DFT results

We ran r2SCAN on HfCoAl4 in Pmma and found that its theoretical E_gap is 0.0 eV.

When TaGa in Cmcm, No. 63 is calculated with r2SCAN, the unscreened Drude plasma energy is 3.41 eV, the minimum Drude plasma frequency over polarization directions is 3.07 eV, the lowest-energy plasmon is 18.95 eV, the solar absorptance αs (opaque) is 45 %, the visible light transmittance of a 10 nm film is 23 % and the energy width ΔE of the hyperbolic window is 0.00 eV.

We ran r2SCAN on CuGa₂S₄ in P4̄2m, No. 111 and found that its B is 54.3 GPa.

We ran r2SCAN on SrPu₂H₈ in C2/m, No. 12 and found that its hole band mass in a direction inclined at 8° to [001] is 7.5 m_e, its hole mass along the b-axis is 27 m_e and its mh* (8° from a*) is 40 m_e.

When Ba2Pt4AgGe3 in P-4m2 is calculated with r2SCAN, the small-sphere absorption in water over the 400–700 nm range is 23 μm²/μm³ and the small-sphere absorption in water over the 700–1350 nm range is 7.9 μm²/μm³.

When LaMg₂Pd in Cmcm, No. 63 is calculated with r2SCAN (remark: metallic, and in good metals electrons carry most of the heat), the κe (Wiedemann–Franz, 300 K) is 17 W/m·K, the B/G ratio is 2.26, the speed of longitudinal sound waves is 4.18 km s⁻¹, the sound velocity vT (shear mode) is 2.20 km s⁻¹, the Debye-averaged speed of sound is 2.46 km s⁻¹, the characteristic Debye temperature Θ is 255 K and the minimum lattice contribution to the thermal conductivity is 0.58 W/m·K.

We ran r2SCAN on Sc3FeSi3 in Pnma and found that its average QTAIM charge of Sc is 1.49 e, its average QTAIM charge of Fe is -0.38 e and its average QTAIM charge of Si is -1.36 e.

We ran r2SCAN on Cs₂Zn(SO₄)₂·6H₂O Tutton's salt and found that its 11 component of the elastic stiffness tensor in Voigt notation is 41.4 GPa, its 12 component of the elastic stiffness tensor in Voigt notation is 20.1 GPa, its 13 component of the elastic stiffness tensor in Voigt notation is 24.4 GPa, its 22 component of the elastic stiffness tensor in Voigt notation is 47.1 GPa, its 23 component of the elastic stiffness tensor in Voigt notation is 15.3 GPa and its 33 component of the elastic stiffness tensor in Voigt notation is 41.9 GPa.

We ran r2SCAN on Nb₁₄IrPd in Cmmm, No. 65 and found that its L* value is 84, its CIELAB red-green coordinate a* is 0.00, its CIE 1976 b* coordinate is 7 and its CIE 1976 a,b chroma is 7.

We ran r²SCAN+rVV10 on the 119Sn Mössbauer spectrum of La₆Sn₂SbSe₃ in C2/m, No. 12 and found that its Sn Mössbauer isomer shift with respect to CaSnO₃ or SnO₂ is 2.00 mm/s, its Sn quadrupole splitting is -0.04 mm/s, its principal component of the electric field gradient at the tin site is 0.52 ×10²¹ V/m² and its ηQ(Sn) is 0.15.

We ran r²SCAN+rVV10 shifted to the HSE06 gap on C₁₅H₁₀N₂S in P1̄, No. 2 and found that its n(589 nm) at 16° from the a axis is 1.62, its refractive index (589 nm, 12° from c) is 2.09 and its index of refraction at 12° to the b-axis for a wavelength of 589 nm is 2.34.

When MnCo8 in I4/mmm is calculated with r2SCAN, the logarithmic volume derivative of the magnetic moment is 0.48 and the B is 191 GPa.

We ran r²SCAN shifted to the HSE06 gap on Cs₂NaNbOF₅ in I4mm, No. 107 and found that its no(589 nm) is 1.57 and its n (E ∥ c, λ = 589 nm) is 1.67.

When ZrGaSi in Cmcm, No. 63 is calculated with r2SCAN, the shortest Si–Si bond length is 2.51 Å, the shortest Ga–Ga bond length is 2.67 Å and the distance between the nearest zirconium and silicon atoms is 2.73 Å.

When C28H30MnN6O8S2 in P-1 is calculated with r²SCAN+rVV10, the spin splitting between the valence band edges is 1.48 eV and the energy of the other spin channel's band edge above the conduction band minimum is 0.00 eV.

When La₃PdSn₃Ge₂ in P6̄2m, No. 189 is calculated with r2SCAN, the per-atom electron population of the occupied Sn(5s) states is 1.4, the occupied Sn 5s band center relative to the Fermi level is -7.34 eV, the per-atom electron population of the occupied Sn(5p) states is 2.5, the occupied Sn 5p band center relative to the Fermi level is -2.98 eV, the per-atom electron population of the occupied Ge(4s) states is 1.4 and the occupied Ge 4s band center relative to the Fermi level is -8.33 eV.

We ran r2SCAN on Rb₂K₂IrO₄ in C2/m, No. 12 and found that its electron effective mass mn* (density of states) is 14 m_e, its Nc at 300 K is 1.3e+21 per cm³, its spacing of the two lowest conduction bands in the spin channel of the CBM is 0.01 eV, its effective mass of holes is 19 m_e, its hole DOS effective mass is 17 m_e and its effective density of states in the valence band at 300 K is 1.7e+21 per cm³.

We ran r2SCAN on Y₆As₂P₃S in C2/m, No. 12 and found that its reflectivity at 450 nm is 33 %, its reflectivity at 550 nm is 33 %, its reflectivity at 633 nm is 33 % and its reflectivity at 650 nm is 33 %.

We ran r²SCAN+U on Am₂ZrTiO₆ in I4/m, No. 87 and found that its theoretical VBM-to-CBM gap of the insulating spin channel is 4.11 eV.

We ran r²SCAN+rVV10 on Rb₂TlNpBr₆ in P2₁/c, No. 14 and found that its local magnetic moment on Np is 3.75 μB.

When Sc₂AuZn₃ in Pmm2, No. 25 is calculated with r2SCAN, the DOS at EF with SOC is 0.49 per eV per atom.

We ran r2SCAN on KCoIrSe₃ in P2₁/m, No. 11 and found that its magnitude of the Co spin magnetic moment with spin-orbit coupling is 2.14 μB.

When Zn₃In₂Te₆ in R3, No. 146 is calculated with r²SCAN+rVV10 shifted to the HSE06 gap, the long-wavelength refractive index is 2.87, the optical dielectric constant is 8.26, the real refractive index (589 nm) is 3.26, the Δn(λ → ∞) is 0.021, the birefringence at a wavelength of 589 nm is 0.038 and the threshold energy for direct absorption of 1 per micrometer is 1.61 eV.

When Fr₂TlInBr₆ in Fm3̄m, No. 225 is calculated with r²SCAN+rVV10, the E_f is -1.4 eV/atom.

We ran r²SCAN+U+rVV10 on MoF4 in Fmmm and found that its in-plane electron mass is 6.0 m_e, its electron effective mass mn* (density of states) is 5.6 m_e, its Nc at 300 K is 3.4e+20 per cm³, its spacing of the two lowest conduction bands in the spin channel of the CBM is 1.17 eV, its effective mass of holes is 11 m_e and its hole effective mass parallel to the layers is 20 m_e.

When Sc₆FeCo₅ in Immm, No. 71 is calculated with r2SCAN, the E_f is -0.2 eV/atom.

We ran r2SCAN on La₃Ir₂Zn₄ in C2/m, No. 12 and found that its interband part of Im ε(ω) at a photon energy of 3 eV is 14 and its interband part of Im ε(ω) at a photon energy of 5 eV is 5.9.

We ran r2SCAN on Sc₂Ru₅InSi₂ in P4/mbm, No. 127 and found that its reflectivity at 450 nm is 49 %, its reflectivity at 550 nm is 47 %, its reflectivity at 633 nm is 43 % and its reflectivity at 650 nm is 43 %.

We ran r²SCAN+rVV10 shifted to the HSE06 gap on Sn2AsP in R3m and found that its no(589 nm) is 4.12 and its n (E ∥ c, λ = 589 nm) is 3.73.

When CaLaPt2Ga2 in P-3m1 is calculated with r2SCAN, the average Bader volume of Ca is 13.2 Å³, the average Bader volume of La is 21.5 Å³, the average Bader volume of Pt is 29.4 Å³ and the average Bader volume of Ga is 18.5 Å³.

We ran r²SCAN+U on RbTl₂WF₆ in C2/m, No. 12 and found that its CBM effective mass is 0.55 m_e.

We ran r2SCAN on hafnium metal in P6₃/mmc, No. 194 and found that its ρλ along the worst axis is 15.3 ×10⁻¹⁶ Ω m².